Calculated properties

- HfGa₂S₄ (space group P3m1, trigonal): r2SCAN+rVV10 calculated band gap 0.9 eV
- Cu₂NaO₄ (space group P2/c, monoclinic): r2SCAN density 4.27 g/cm³, energy above competing phases 137 meV/atom, cohesive energy 3.64 eV/atom
- Mo₂Cs₃O₈ (space group C2/m, monoclinic): r2SCAN+U shear modulus 10 GPa, Young's modulus 25 GPa
- CuTiRuO6 (space group Pc): r2SCAN bulk modulus 191 GPa
- fresnoite-type V₃Rb₂O₈: r2SCAN volume 17 Å³/atom
- (100)-oriented CoAsS surface (space group P2₁3, cubic), no spin: r2SCAN+rVV10 surface energy 1.4 J/m2
- Sc₂CaO₄ (space group Fd3̄m, cubic): r2SCAN, Reuss's bound at 300 K Reuss bulk modulus at 300 K by r2SCAN 140.3 GPa
- W₃Si₄As₂ (space group I4/mmm, tetragonal): r2SCAN+rVV10 volume 15 Å³/atom
- Sr3LaAsTe2Se (space group R3m): r2SCAN+rVV10 bulk modulus 45 GPa
- (0001)-oriented Ga₂Ti₃B₄ surface (space group P3̄m1, trigonal): r2SCAN surface energy 0.7 J/m2
- Sr₁₂Tl₆NaRbO₁₆ (space group P3m1, trigonal): r2SCAN+rVV10 net magnetic moment 0.0 μB/atom
- (110)-oriented TaCu₃Se₂S₂ surface (space group Cmm2, orthorhombic): r2SCAN (remark: may be polar) surface energy 0.7 J/m2